## 4H-ZnS (space group P63mc), (11-20) facet, 5.7 Å film
PBE results
remark: doubtful: it includes the strain energy of another functional's geometry
surface energy: 0.51 J/m²

## Al2GaPAs2 (space group P3m1), (11-20) facet, 7.9 Å film
LDA results
remark: doubtful: it includes the strain energy of another functional's geometry
surface energy: 0.91 J/m²

## Sn4Pt (space group Ccce), (001) facet, 6.4 Å film
r2SCAN results
surface energy: 0.62 J/m²

## GaLaSrO4 (space group I4mm), (100) facet, 5.8 Å film
MACE-MPA-0 (machine-learned potential) results
surface energy: 1.14 J/m²

## Mo2W (space group P-3m1), (10-10) facet, 11.5 Å film
MACE-MPA-0 (machine-learned potential) results
surface energy: 3.12 J/m²

## wurtzite AlN (space group P63mc), (10-10) facet, 10.8 Å film
SCAN results
remark: doubtful: it includes the strain energy of another functional's geometry
surface energy: 2.36 J/m²

## Zn2HfSnO6 (space group P21/c), (010) surface, 8.0 Å film
PBEsol results
surface energy: 1.20 J/m²

## β-Sn (space group I41/amd), (101) facet, 22.7 Å film
PBEsol results
surface energy: 0.56 J/m²
measured: Sn (I41/amd): mean surface energy = 0.68 J/m² (at the melting point)

## AlGaCo2 (space group P4/mmm), (110) facet, 4.1 Å film
PBE results
surface energy: 1.92 J/m²

## MoNbN2 (space group P-6m2), (11-20) facet, 4.4 Å film
PBEsol results
surface energy: 2.17 J/m²

## ilmenite TiNiO3 (space group R-3), (0001) facet, 13.6 Å film
r2SCAN results
remark: not the ground state; doubtful: it includes the strain energy of another functional's geometry
surface energy: 1.94 J/m²

## RuNiCo (space group Imm2), (010) facet, 3.5 Å film
PBEsol results
surface energy: 3.13 J/m²

## Co2NiSiGe (space group P3m1), (11-20) facet, 7.6 Å film
PET-OMat-S (machine-learned potential) results
surface energy: 1.67 J/m²

## RhRu (space group R-3m), (11-20) facet, 4.0 Å film
PW91 results
remark: doubtful: it includes the strain energy of another functional's geometry
surface energy: 2.52 J/m²

## MoW4 (space group R-3m), (0001) facet, 18.2 Å film
AM05 results
remark: doubtful: it includes the strain energy of another functional's geometry
surface energy: 4.07 J/m²

## PtPdGe2 (space group Pmn21), (100) surface, 7.3 Å film
r2SCAN results
surface energy: 1.28 J/m²